formula & space group & theory & remark & result \\
\hline
HfNSc & P3m1 & HSE06 & - & elastic constant C44 -6.45 GPa \\
IrKS2 & R-3m & PET-MAD-S 1.6+D3(BJ) (machine-learned potential) & - & elastic constant C44 39.59 GPa; Poisson's ratio (Hill average) 0.260; longitudinal speed of sound in a polycrystal 4.505 km/s; transverse speed of sound in a polycrystal 2.566 km/s; elastic Debye temperature 314.5 K \\
Cd4SSeTe2 & I-42m & revPBE0 & - & elastic constant C44 21.49 GPa; Poisson's ratio (Hill average) 0.339; longitudinal speed of sound in a polycrystal 3.479 km/s; transverse speed of sound in a polycrystal 1.718 km/s; elastic Debye temperature 181.5 K \\
CaMg2H6 & P4/mmm & PET-OMAD-S (machine-learned potential) & - & elastic constant C44 15.02 GPa; Poisson's ratio (Hill average) 0.273; longitudinal speed of sound in a polycrystal 7.087 km/s; transverse speed of sound in a polycrystal 3.962 km/s; elastic Debye temperature 579.4 K \\
AlCuNiZn & F-43m & PBEsol & - & elastic constant C44 113.0 GPa; Poisson's ratio (Hill average) 0.348 \\
Hf4CoPd & P4/mmm & MACE-MPA-0 (machine-learned potential) & - & elastic constant C44 63.84 GPa; Poisson's ratio (Hill average) 0.319; longitudinal speed of sound in a polycrystal 3.915 km/s; transverse speed of sound in a polycrystal 2.020 km/s; elastic Debye temperature 254.0 K \\
TiNiSi4 & P4/mmm & SevenNet-0 (machine-learned potential) & - & elastic constant C44 49.47 GPa; Poisson's ratio (Hill average) 0.378; longitudinal speed of sound in a polycrystal 6.775 km/s; transverse speed of sound in a polycrystal 3.005 km/s; elastic Debye temperature 408.2 K \\
LaMgNi2Si2 & P-3m1 & PET-OMat-S (machine-learned potential) & - & elastic constant C44 53.45 GPa; Poisson's ratio (Hill average) 0.270; longitudinal speed of sound in a polycrystal 5.604 km/s; transverse speed of sound in a polycrystal 3.146 km/s; elastic Debye temperature 405.2 K \\
CaCu2Ga2La & P-3m1 & PET-OMAD-S (machine-learned potential) & doubtful: it relaxed to a cell whose proportions differ from the given one's by over 8% & elastic constant C44 23.89 GPa; Poisson's ratio (Hill average) 0.338; longitudinal speed of sound in a polycrystal 3.651 km/s; transverse speed of sound in a polycrystal 1.804 km/s; elastic Debye temperature 221.1 K \\
MoNi2Ru & I-4m2 & MACE-MPA-0 (machine-learned potential) & - & elastic constant C44 124.2 GPa; Poisson's ratio (Hill average) 0.332; longitudinal speed of sound in a polycrystal 5.994 km/s; transverse speed of sound in a polycrystal 3.009 km/s; elastic Debye temperature 429.0 K \\
AgGaIrRh & F-43m & HSE06 & - & elastic constant C44 77.52 GPa; Poisson's ratio (Hill average) 0.378; longitudinal speed of sound in a polycrystal 4.573 km/s; transverse speed of sound in a polycrystal 2.025 km/s; elastic Debye temperature 278.4 K \\
IrSi2Ti2 & P4/mbm & PET-OMat-S (machine-learned potential) & - & elastic constant C44 110.2 GPa; Poisson's ratio (Hill average) 0.250; longitudinal speed of sound in a polycrystal 6.419 km/s; transverse speed of sound in a polycrystal 3.707 km/s; elastic Debye temperature 499.4 K \\
AuInO2 & R-3m & SevenNet-0 (machine-learned potential) & - & elastic constant C44 6.65 GPa; Poisson's ratio (Hill average) 0.412; longitudinal speed of sound in a polycrystal 3.798 km/s; transverse speed of sound in a polycrystal 1.465 km/s; elastic Debye temperature 198.8 K \\
CsSe2Y & P-3m1 & PET-OMat-S (machine-learned potential) & - & elastic constant C44 15.34 GPa; Poisson's ratio (Hill average) 0.261; longitudinal speed of sound in a polycrystal 3.527 km/s; transverse speed of sound in a polycrystal 2.007 km/s; elastic Debye temperature 206.3 K \\
AgAlO4Zn2 & I-42m & PBEsol & - & elastic constant C44 31.20 GPa; highest zone-centre vibration of the computed cell 714.9 cm⁻¹; Poisson's ratio (Hill average) 0.404; longitudinal speed of sound in a polycrystal 5.575 km/s; transverse speed of sound in a polycrystal 2.240 km/s; elastic Debye temperature 329.3 K \\
HfNb4 & R-3m & PET-OMAD-S (machine-learned potential) & - & elastic constant C44 25.86 GPa; Poisson's ratio (Hill average) 0.440; longitudinal speed of sound in a polycrystal 3.916 km/s; transverse speed of sound in a polycrystal 1.286 km/s; elastic Debye temperature 165.6 K \\